Simulation summary

We ran kinetic Monte Carlo on BEEF-vdW (VASP) on O/Rh(1 ML)/Pt(111) (30 L O₂ dosed at 400 K) and found that its coverage of adsorbed oxygen is 0.53 ML.
When oxygen on Rh(111), after 30 L of O2 at 200 K is calculated with kinetic Monte Carlo on the mean of r²SCAN and BEEF-vdW, the coverage of adsorbed oxygen is 0.41 ML.
When chemisorbed oxygen on Ni(111) dosed at 400 K with 30 L of O₂ is calculated with kinetic Monte Carlo on BEEF-vdW (VASP), the coverage of adsorbed oxygen is 0.24 ML.
We ran kinetic Monte Carlo on the mean of r²SCAN and BEEF-vdW on oxygen on a monolayer of Rh on Ru(0001), after 100 L of O2 at 600 K (remark: a bulk oxide is more stable) and found that its coverage of adsorbed oxygen is 0.41 ML.
We ran kinetic Monte Carlo on the mean of r²SCAN and BEEF-vdW on oxygen on Ta(110), after 100 L of O2 at 400 K (remark: a saddle wasn't confirmed) and found that its coverage of adsorbed oxygen is 1 ML.
We ran kinetic Monte Carlo on BEEF-vdW (VASP) on chemisorbed oxygen on Co(0001) dosed at 300 K with 1.6 L of O₂ and found that its coverage of adsorbed oxygen is 0.30 ML.
We ran kinetic Monte Carlo on r²SCAN (VASP) on O/Mo(1 ML)/W(110) (13.6 L O₂ dosed at 350 K) and found that its coverage of adsorbed oxygen is 0.30 ML.
We ran kinetic Monte Carlo on r²SCAN (VASP) on O/Pd(1 ML)/Au(111) (3 L O₂ dosed at 350 K) and found that its coverage of adsorbed oxygen is 0.06 ML.
We ran kinetic Monte Carlo on the mean of r²SCAN and BEEF-vdW on oxygen adsorbed on +2%-strained Ru(0001) after dosing 3 L O₂ at 400 K and found that its coverage of adsorbed oxygen is 0.26 ML.
We ran kinetic Monte Carlo on BEEF-vdW (Quantum ESPRESSO) on O/Rh(1 ML)/Ir(111) (1000 L O₂ dosed at 250 K) and found that its coverage of adsorbed oxygen is 0.51 ML.
We ran kinetic Monte Carlo on the mean of r²SCAN and BEEF-vdW on oxygen on Os(0001), after 3 L of O2 at 300 K and found that its coverage of adsorbed oxygen is 0.34 ML.
We ran kinetic Monte Carlo on BEEF-vdW (VASP) on chemisorbed oxygen on Ir(111) dosed at 450 K with 1 L of O₂ and found that its coverage of adsorbed oxygen is 0.18 ML.